Calculated properties

Y2Pt3AuGe4 (P-4m2, tetragonal) | r2SCAN | mean Bader charge on yttrium atoms 1.82 e | mean Bader charge on platinum atoms -1.29 e | mean Bader charge on gold atoms -0.77 e | mean Bader charge on germanium atoms 0.25 e
Hf5Si4 (P6_3/mcm, hexagonal) | r2SCAN | mean Bader charge on hafnium atoms 1.26 e | mean Bader charge on silicon atoms -1.58 e
Sr2Al7Si (P-4m2, tetragonal) | r2SCAN | mean Bader charge on strontium atoms 1.35 e | mean Bader charge on aluminum atoms -0.15 e | mean Bader charge on silicon atoms -1.65 e
La4GeAsI2 (P2/m, monoclinic) | r²SCAN+rVV10 | mean Bader charge on lanthanum atoms 1.42 e | mean Bader charge on germanium atoms -2.03 e | mean Bader charge on arsenic atoms -1.90 e | mean Bader charge on iodine atoms -0.89 e
Tl3MnPa2S6 (C2/m) | r²SCAN+rVV10 | mean Bader charge on thallium atoms 0.57 e | mean Bader charge on manganese atoms 1.26 e | mean Bader charge on protactinium atoms 2.09 e | mean Bader charge on sulfur atoms -1.19 e
Pd3In (Pm-3m) | r2SCAN | mean Bader charge on palladium atoms -0.28 e | mean Bader charge on indium atoms 0.85 e
Sr3Ga3Ge2NbO14 (P321, trigonal) | r2SCAN | mean Bader charge on strontium atoms 1.68 e | mean Bader charge on gallium atoms 1.97 e | mean Bader charge on germanium atoms 2.41 e | mean Bader charge on niobium atoms 2.91 e | mean Bader charge on oxygen atoms -1.33 e
Co2NiPtAl4 (R-3m, rhombohedral) | r2SCAN | mean Bader charge on cobalt atoms -1.30 e | mean Bader charge on nickel atoms -2.07 e | mean Bader charge on platinum atoms -3.27 e | mean Bader charge on aluminum atoms 1.99 e